First-principles data

DFT-PBEsol run on Sr3Pd2Al9 [Immm], Sn substituting for Al (4-fold site), 5.56% Sn doping finished: N(E) within ~0.4 eV of EF = 0.409 states/eV per atom
DFT (r2SCAN) run on Mg2Cd2ZnTe5 [I-4m2] finished: formation energy per atom = -0.75 eV per atom